First-principles data

## Tl2HfBr5I [I4mm]
DFT-PBEsol results
calculated electronic band gap: 2.46 eV

## AlPSe [P21/m]
M11-L results
calculated direct gap E_g,dir: 1.181 eV

## Li2SnBr6 [P-31m]
rev-vdW-DF2 results
C33: 22.12 GPa
C44: 3.51 GPa
polycrystalline Poisson's ratio ν (Hill average): 0.272

## Mn6GaSn [P4/mmm]
DFT-HSE06 results
remark: not the ground state
mean density of states in a window of roughly ±0.2 eV centred on E_F: 0.478 states/eV per atom
spin polarization ratio near the Fermi energy: -42.29 %
maximum local spin moment: 4.455 μB

## Ti4CoNi3Si4 [Pm], under uniaxial strain of -4.5% in the [010] direction
r2SCAN+rVV10 results
mean density of states in a window of roughly ±0.4 eV centred on E_F: 0.562 states/eV per atom

## ZrTiPd2Si2 [R3m]
DFT-PBEsol results
K_0: 156 GPa

## ordered NbAs0.5P0.5 [Cm], under uniaxial strain of -1.5% in the [001] direction
DFT-PBEsol results
mean density of states in a window of roughly ±0.4 eV centred on E_F: 0.273 states/eV per atom
strain-induced change in total energy: 2.672 meV per atom
uniaxial stress (+ tensile, − compressive): -3.426 GPa

## Sc3GaSe3S3 [R3]
DFT-HSE06 results
calculated direct gap E_g,dir: 2.310 eV

## TaCu2 [Fd-3m]
PBEsol+SOC results
calculated electronic band gap: 0.00 eV

## Ti5Se3S [Cm]
DFT-r2SCAN results
a-axis length: 13.58 angstrom
b: 3.462 angstrom
c-axis length: 9.528 angstrom
density: 5.277 g/cm3
avg. NN distance r_NN: 2.536 angstrom
lattice parameter β (conventional cell): 134.4 °

## VMo2TaSe8 [P3m1]
r2SCAN+rVV10 results
total magnetic moment per atom: 0.14 μ_B/atom

## C24H16 [P21], at 4 GPa
CHGNet 0.3.0+D3(BJ) (machine-learned potential) results
remark: doubtful: it relaxed to a cell whose proportions differ from the given one's by over 8%; without LO-TO splitting
highest Γ-point phonon frequency: 3270 1/cm

## Ti5In3 [P63/mcm]
SevenNet-0 (machine-learned potential) results
formation energy per atom: -0.11 eV/atom

## ScOF [R-3m]
DFT-r2SCAN results
G_H: 69.26 GPa
Young's modulus (Voigt–Reuss–Hill average): 182.4 GPa
C11: 275.5 GPa
C12: 118.1 GPa
C13: 131.2 GPa

## RaCrSeO6 [P312], under 6 GPa pressure
HSEsol results
calculated electronic band gap: 0.00 eV

## InGa2TeSe2, isolated sheet, +2% in-plane uniaxial strain perpendicular to the shortest lattice vector
DFT-PBEsol results
remark: doubtful
conduction band minimum below the vacuum level: 4.08 eV

## Au4BSi [C2/m], in the Pt4BSi lattice
DFT-r2SCAN results
avg. NN distance r_NN: 2.250 angstrom
average distance from the Au site to its 10 nearest neighbors: 2.631 angstrom

## W2Mo2SeTe7 [P3m1]
rev-vdW-DF2 results
conduction-band effective mass: 0.81 mₑ

## RhBiSe [P213]
sX-LDA results
calculated direct gap E_g,dir: 0.829 eV

## Heusler NbCo2Al [Fm-3m]
DFT-PBEsol results
average volume per atom: 12.8 A^3/atom

## CrCu3 [Pmmn], +1% equibiaxial strain in (001)
DFT-r2SCAN results
mean density of states in a window of roughly ±0.2 eV centred on E_F: 0.432 states/eV per atom
maximum local spin moment: 3.623 μB

## K3SbO4 [P-43n]
DFT-r2SCAN results
conduction-band effective mass: 0.50 mₑ

## CuAgAl2S3Te [Cm]
DFT-r2SCAN results
formation energy per atom: -0.76 eV/atom

## NaNbI5Cl [P1]
DFT-PBEsol results
directionally averaged hole effective mass (harmonic mean): 0.505 mₑ

## TaMo6 [R-3m]
DFT-PBEsol results
remark: without LO-TO splitting
highest Γ-point phonon frequency: 235 1/cm

## NpBr3 [P63/m], +2.4% biaxial strain in the (0001) plane, other dimensions held
DFT-HSE06 results
calculated electronic band gap: 3.43 eV

## Ba5Pt2Sn [I4/mcm]
SevenNet-l3i5 (machine-learned potential) results
lowest zone-center optical phonon frequency (negative if imaginary): 29.34 1/cm

## Hf5Mn4Cu [P4/mmm], +2.4% uniaxial strain along [110]
DFT-HSE06 results
mean density of states in a window of roughly ±0.2 eV centred on E_F: 0.365 states/eV per atom
spin polarization ratio near the Fermi energy: -20.06 %
maximum local spin moment: 1.264 μB

## Mg6Pd2AlGa [Pmm2]
SevenNet-0 (machine-learned potential) results
remark: doubtful: it relaxed to a cell whose proportions differ from the given one's by over 8%
average volume per atom: 19.5 A^3/atom

## B5PAs2Sb2 [Imm2]
DFT-r2SCAN results
calculated electronic band gap: 0.50 eV

## Co6LiZnGa4 [I4/mmm]
DFT (LDA) results
mean density of states in a window of roughly ±0.4 eV centred on E_F: 0.923 states/eV per atom

## MnFe5Co6 [Cmmm]
DFT-PBEsol results
remark: doubtful
average volume per atom: 10.5 A^3/atom